r2SCAN gives a sheet of TaS2 (two layers, turned 180°, S over a hollow) a density of electronic states g(E) within roughly 0.2 eV on either side of the Fermi level of 0.723 states/eV per atom. PBEsol predicts that a nanosheet of VS₂ (180°-twisted bilayer, S-on-V stacking) has a density of electronic states g(E) within roughly 0.2 eV on either side of the Fermi level of 0.638 states/eV per atom, a spin polarization ratio near the Fermi energy of -15.92 % and a largest single-site spin moment (m_max) of 0.565 Bohr magnetons. PBE+D3(BJ) predicts that a nanosheet of NbSSe has a density of electronic states g(E) within roughly 0.2 eV on either side of the Fermi level of 0.904 states/eV per atom. optB88-vdW gives a nanosheet of HfSeTe (180°-twisted bilayer, Te-on-Te stacking) a density of electronic states g(E) within roughly 0.2 eV on either side of the Fermi level of 0.217 states/eV per atom. PBE gives a sheet of TiSe2 a density of electronic states g(E) within roughly 0.2 eV on either side of the Fermi level of 0.306 states/eV per atom. PBE gives a nanosheet of NbS₂ (180°-twisted bilayer, S-on-S stacking) a density of electronic states g(E) within roughly 0.2 eV on either side of the Fermi level of 0.836 states/eV per atom.